Crystal  Space group  System  Theory  Remark  Result
As2Se3  C2/m  W_As defect (3-fold site), 1 in 12  SOGGA  doubtful: it includes the strain energy of another functional's geometry  substitution energy E_sub 1.75 eV
SrInSn4  Immm  (010) surface, 7.0 Å film  HSE  doubtful: it includes the strain energy of another functional's geometry  surface formation energy 0.61 J m⁻²
KCrOsO6  P312  -  r²SCAN  not the ground state  magnetic moment 0.33 Bohr magnetons per atom
Ge2N2O  Cmc21  Re substituting for Ge, 25% Re  HSE  -  relative change in mean atomic volume 2.037 %
ordered MgSn0.5Si0.5P2  I-4  (1 0 0) surface plane, 5.8 Å film  GGA-PBEsol  -  surface formation energy 0.74 J m⁻²
Zr5Cu2Al  I4/mmm  -  PET-MAD-S 1.6 (machine-learned potential)  -  elastic constant C44 56.88 GPa; Voigt-Reuss-Hill Poisson ratio ν_VRH 0.348; longitudinal wave speed cL in a polycrystal 4.773 km/s; polycrystalline transverse sound velocity 2.304 km/s; elastic Debye temperature θD 289.0 K
TaSe4  C2/c  Ar_i^{×} defect, 30-atom cell, Se-rich  GGA-PBEsol  -  formation energy E_f 1.98 eV
Mo  Im-3m  Pd substituting for Mo, 1 in 32  r²SCAN  doubtful  substitution energy E_sub 0.92 eV
ordered Ba0.5Sr0.5SbH  P1  -  GGA-PBEsol  -  mean Sr–neighbor distance (2 nearest neighbors) 2.655 Å
PtAu3  Pmmm  neutral Au vacancy (next to 10 Au and 2 Pt), 32-atom cell  r²SCAN  -  near-Fermi-level density of states (DOS, window half-width ≈ 0.4 eV) 0.418 states/eV per atom
Nb3Mo  P4/mmm  -  r2SCAN-L  -  near-Fermi-level density of states (DOS, window half-width ≈ 0.4 eV) 1.165 states/eV per atom
ordered HfSb0.5As0.25P0.25  P-3m1  -  HSE  doubtful: it includes the strain energy of another functional's geometry  ΔEf -1.03 eV atom⁻¹
Ni5Ga6  C2/m  O_i^{×} defect, 33-atom cell  r2SCAN+rVV10  -  near-Fermi-level density of states (DOS, window half-width ≈ 0.4 eV) 0.376 states/eV per atom
TbIr2B2  Fddd  (1 0 0) surface plane, 4.4 Å film  r²SCAN  -  magnetic moment 1.22 Bohr magnetons per atom
La4Cu2O  I4/mmm  (1 0 0) surface plane, 9.8 Å film  BLYP  doubtful: it includes the strain energy of another functional's geometry  surface formation energy 0.76 J m⁻²
SrMgSi  Pnma  (100) surface, 3.9 Å film  HSE12s  doubtful  workfunction 3.06 eV
AgVF6  C2/m  Vac_Ag^{×} defect, 32-atom cell  DD-RSH-CAM  doubtful: the run may have ended in a false, metastable or unconverged electronic or spin state  calculated widest band gap in the vicinity of the Fermi level 1.829 eV; calculated energy of the lowest unoccupied state relative to the highest occupied state 0.000 eV; maximum spin magnetic moment on a single atom 0.603 μ_B
CaLa4Ag5  P4/mmm  Ca_La^{×} defect (site 1 of 2), 40-atom cell  SG4  -  near-Fermi-level density of states (DOS, window half-width ≈ 0.4 eV) 0.959 states/eV per atom
ordered Hf0.5Zr0.5Ga  I4_1md  (1 1 0) surface plane, 4.1 Å film  GGA-PBEsol  -  avg. NN distance rNN 2.719 Å; slab thickness d between the centres of the outermost atoms 3.123 Å; smallest interatomic separation 2.616 Å
TiMo11  Cmmm  -  MACE-MPA-0 (machine-learned potential)  -  cell volume per atom 15.7 Å3/atom
NdIrSi3  I4mm  -  HISS  -  near-Fermi-level density of states (DOS, window half-width ≈ 0.4 eV) 0.219 states/eV per atom; near-EF spin polarization 0.35 %; maximum spin magnetic moment on a single atom 3.016 μ_B
KLaSn2O6  I-42m  -  HSE06@PBE  -  calculated bandgap energy 3.35 eV
Ba2PoMnO6  Fm-3m  (1 1 0) surface plane, 5.8 Å film  PBEsol+SOC  not the ground state  magnetic moment 0.30 Bohr magnetons per atom
HfGe2Si3N8  R-3m  Sn_Si defect, 1 in 6  r2SCAN+rVV10  doubtful: it includes the strain energy of another functional's geometry  substitution energy E_sub 3.71 eV